Calculated properties

Compound & System & Theory & Remark & Log10 of the rate constant in cm³ molecule⁻¹ s⁻¹ (100 °C, high-pressure limit) & Log10 of the rate constant in cm³ molecule⁻¹ s⁻¹ (200 °C, high-pressure limit) & Log10 of the rate constant in cm³ molecule⁻¹ s⁻¹ (300 °C, high-pressure limit) & Log10 of the rate constant in cm³ molecule⁻¹ s⁻¹ (400 °C, high-pressure limit) \\
\hline
the gas-phase ligand exchange AlF3 + Zn(C2H5)2 → Al(C2H5)F2 + Zn(C2H5)F & - & transition-state theory with Eckart tunneling on PW6B95-D3(BJ)//ωB97X-D3(BJ) & not checked against measurements; in ωB97M-V at 300 °C it's limited by the products' separation, so only an upper bound; part of the path wasn't followed, so the barrier may be higher; overstated, as the saddle lies below the reactants; the pair may be trapped as a complex & -15.4 & -14.0 & -13.0 & -12.3 \\
gas-phase reaction MoO2Br2 + Si(NH2)(OSiH3)3 → MoO2(NH2)Br + SiBr(OSiH3)3 & second reactant: a molecular model of an amino group on oxide; surface modeled: silicon oxynitride & transition-state theory with Eckart tunneling on ωB97M-V//ωB97X-D3(BJ) & not checked against measurements; another of the model's groups binds in the highest saddle, which may lie too low & -22.1 & -21.3 & -20.8 & -20.4 \\
gas-phase ligand exchange between ReF6 and Al(CH3)3 to form Re(CH3)F5 and Al(CH3)2F & - & transition-state theory with Eckart tunneling on ωB97M-V//ωB97X-D3(BJ) & not checked against measurements; strong spin-orbit coupling is left out & -18.5 & -17.7 & -17.2 & -16.8 \\
gas-phase reaction MoF6 + cyclo[NHSiH2NHSiH2] → Mo(NHSiH2NHSiH2F)F5 & second reactant: a molecular model of a silazane ring of two Si; surface modeled: silicon nitride & transition-state theory with Eckart tunneling on PW6B95-D3(BJ)//ωB97X-D3(BJ) & not checked against measurements; a structure keeps a stray imaginary mode; overstated, as the saddle lies below the reactants & -12.6 & -13.2 & -13.5 & -13.7 \\
gas-phase insertion reaction of SiCl2 with SiH2Cl2 giving SiHCl2SiHCl2 & - & transition-state theory with Eckart tunneling on r2SCAN-D4//ωB97X-D3(BJ) & the same calculation in ωB97M-V missed its lab check on rates; may be far slower at low pressure & -20.9 & -19.5 & -18.6 & -17.9 \\
reaction of WCl5 with CH3OH to form W(CH3O)Cl4 and HCl in the gas phase & - & transition-state theory with Eckart tunneling on CCSD(T)//ωB97X-D3(BJ) & the same calculation in ωB97M-V missed its lab check on rates; overstated, as the saddle lies below the reactants; strong spin-orbit coupling is left out; its basis overbinds saddles with such heavy atoms, so the barrier is probably too low & -12.6 & -12.9 & -13.0 & -13.1 \\
the gas-phase abstraction SiH2I2 + SiH3 → SiH2I + SiH3I & - & transition-state theory with Eckart tunneling on CCSD(T)//ωB97X-D3(BJ) & this method's rates of abstraction were about tenfold off measurements; its basis overbinds saddles with such heavy atoms, so the barrier is probably too low & -18.4 & -17.4 & -16.7 & -16.2 \\
H + WF6 → HF + WF5 (abstraction, gas phase) & - & transition-state theory with Eckart tunneling on CCSD(T)//ωB97X-D3(BJ) & not checked against measurements; strong spin-orbit coupling is left out; its basis overbinds saddles with such heavy atoms, so the barrier is probably too low & -19.8 & -18.1 & -16.8 & -15.7 \\